Simulation summary

[DFT (PBEsol)] Ta2N (P-31m), Ge substituting for Ta, 1 in 18: density of states within about 0.4 eV of the Fermi level = 0.354 states/eV per atom
[DFT (PBEsol)] Ca-Mg-Ag-Ga compound CaMgAgGa (F-43m, cubic), lithium substitutional on silver (Li(Ag)), 1-in-8 replacement: density of states within about 0.4 eV of the Fermi level = 0.447 states/eV per atom
[optB88-vdW] AsPd2SiSr (I4mm, tetragonal), neutral arsenic vacancy (V(As)), supercell size: 25 atoms: density of states within about 0.4 eV of the Fermi level = 0.489 states/eV per atom
[DFT (PBEsol)] Pt-Co-Cu compound PtCo2Cu3 (Pm, monoclinic): density of states within about 0.4 eV of the Fermi level = 0.975 states/eV per atom, spin polarisation near the Fermi level = -58.40 %, largest spin moment on one atom = 1.560 μB